Calculations on Ca2N3Nb (space group C2/c, monoclinic) with vdW-DF3-opt2 yield an electron band mass of 0.51 m_0.

With HSE06 hybrid DFT, we obtain for LaCrCl6 (space group Fm-3m) (remark: doubtful) an electron band mass of 0.67 m_0.

With r2SCAN+rVV10+SOC, we obtain for H6IrNaRa (space group F-43m, cubic) an electron band mass of 0.69 m_0.

With vdW-DF-C09, we obtain for SrCaO2 (space group I41/amd) an electron band mass of 0.52 m_0.

Calculations on Pb4SnSe5 (space group C2/m) with N12 (remark: doubtful: the gap is so narrow that the bands may be inverted) yield an electron band mass of 0.11 m_0.

Calculations on BLaS3 (space group P2_1/m, monoclinic) with DFT-LDA yield an electron band mass of 0.84 m_0.

Calculations on GeNaSb (space group P6_3mc, hexagonal) with r2SCAN meta-GGA (remark: doubtful: the gap is so narrow that the bands may be inverted) yield an electron band mass of 0.24 m_0.

With DFT (PBEsol), we obtain for CaOSZn (space group Pmm2, orthorhombic) an electron band mass of 0.34 m_0.

Calculations on indium monotelluride (space group R-3m, rhombohedral) with r2SCAN+D3(BJ) (remark: doubtful) yield an electron band mass of 0.26 m_0. Measurements on InTe (tetragonal, I4/mcm) find an electron mass of 0.09 m_e.

With r2SCAN meta-GGA, we obtain for AsCu3KPRb2 (space group R3m, rhombohedral) an electron band mass of 0.48 m_0.

Calculations on CsF2H4K5 (space group C2/m, monoclinic) with DFT (PBEsol) yield an electron band mass of 1.02 m_0.

Calculations on a freestanding sheet of o-silicon diphosphide (space group Pnma, orthorhombic) (2 layers thick) with DFT-LDA yield an electron band mass of 0.25 m_0.

Calculations on Au2CsRbS4 (space group P4/m, tetragonal) with DFT-LDA yield an electron band mass of 0.53 m_0.

Calculations on Ag2MgS4Si (space group Fmm2, orthorhombic) with r2SCAN meta-GGA yield an electron band mass of 0.25 m_0.

With DFT (PBEsol), we obtain for layered perovskite strontium pyroniobate (space group Cmc2_1, orthorhombic) an electron band mass of 0.90 m_0.

With DFT (PBEsol), we obtain for Mg2CdZn5O8 (space group Pm) an electron band mass of 0.16 m_0.

With r2SCAN meta-GGA, we obtain for Rb2SSe3SrZn2 (space group Cm, monoclinic) an electron band mass of 0.27 m_0.

With DFT (PBEsol), we obtain for Cl3FH2Na2 (space group Pm, monoclinic) an electron band mass of 0.46 m_0.

Calculations on HfLi2S4Zn (space group P-42m, tetragonal) with DFT (PBEsol) yield an electron band mass of 0.49 m_0.

Calculations on Be2P2Sr (space group I4/mmm, tetragonal) with DFT-LDA yield an electron band mass of 0.39 m_0.

With DFT-LDA, we obtain for a freestanding sheet of GaSe2 (space group P-1, triclinic) (1 ML) an electron band mass of 0.29 m_0.

Calculations on a freestanding sheet of scandium oxychloride (space group Pmmn, orthorhombic) (3 layers thick) with HSE06+D3 yield an electron band mass of 1.20 m_0.

With rVV10, we obtain for a freestanding sheet of CdI2O2Pb2 (space group C2/m, monoclinic) (1 ML) an electron band mass of 0.50 m_0.

With DFT-LDA, we obtain for BeCl6SbTl (space group P3, trigonal) an electron band mass of 1.29 m_0.